With r2SCAN, we obtain for Ti3Ni3Ge2Si [P-62m] a magnetization M of 0.03 μB/atom.
With r2SCAN+rVV10 shifted to the HSE06 gap, we obtain for C11H15N5OS2 [P-1] an optical absorption edge at 1 μm⁻¹ (direct transitions only) of 4.53 eV, a calculated absorption edge offset above Eg of 0.01 eV, an optical absorption edge at 10 μm⁻¹ (direct transitions only) of 4.53 eV, a direct optical absorption coefficient α at λ = 589 nm of 0.00 per μm and an ideal solar cell efficiency for a 0.5 μm thick absorber with direct absorption only of 0.0 %.
Calculations on Pt6AuSn [P4/mmm] with r2SCAN yield a principal component of the electric field gradient at the tin site of -2.60 ×10²¹ V/m² and a ηQ(Sn) of 0.00.
With r2SCAN+U, we obtain for Ag2Mn3O8 [C2/m] a calculated VBM–CBM gap of 0.00 eV.
Calculations on Ca2Si5N8 [P21] with r2SCAN yield an elastic stiffness C46 of -3.4 GPa.
With r2SCAN, we obtain for TiSnSe2 [P-6m2] a magnetization M of 0.18 μB/atom.
With r2SCAN, we obtain for TiRhIrGe [I-4m2] a total DOS at the Fermi energy calculated with SOC of 0.17 per eV per atom.
Calculations on TaNbSn4 [I4/mcm] with r2SCAN yield a size of the spin moment per tantalum atom with spin-orbit interaction included of 0.27 μB and a total spin mag. moment incl. SO coupling of 0.28 μB per formula unit.